[HSE06 hybrid DFT] an O vacancy with 2 N in place of 2 O beside it near the interface of amorphous SiO2 on amorphous InGaZnO4 (model 2), 0.5 Å into the amorphous InGaZnO4 from interface 2 (remark: one site in one model; a metastable level; the glass itself may hold the carrier; the defect moves or rebonds away from this site; includes a wider rearrangement of the stack; an unsure charge correction; this method missed its lab check): transition level above valence band of amorphous InGaZnO4 (+4/+3) = 2.38 eV
[TASK] O-vacancy defect with NH added, near the a-Al2O3/a-InGaZnO4 heterointerface, z = 6.4 Å into amorphous InGaZnO4, with z = 0 at interface 1 (remark: one site in one model; a metastable level in HSE06; the glass itself may hold the carrier; the passivant doesn't stay bonded at the defect; includes a wider rearrangement of the stack; the same calculation in HSE06 missed its lab check): transition level above valence band of amorphous InGaZnO4 (+4/+3) = 1.81 eV, transition level above valence band of amorphous InGaZnO4 (+3/+2) = 0.78 eV
[HSE06 hybrid DFT] interstitial H atom in the vicinity of the a-HfO2/a-InGaZnO4 interface, d = 1.9 Å from interface 1 into a-InGaZnO4, bonding: 1 O (q = +1), 1 O (q = -1) (remark: one site in one model; one charge is only metastable; the H stays a proton, with its electrons on the stack's own atoms; a charge may be bound only by the small cell; its depth differs with its charge; this method missed its lab check): transition level above valence band of amorphous InGaZnO4 (+1/0) = 3.72 eV, transition level below conduction band of amorphous InGaZnO4 (+1/0) = -1.09 eV, transition level above valence band of amorphous HfO2 (+1/0) = 3.46 eV, transition level below conduction band of amorphous HfO2 (+1/0) = 2.09 eV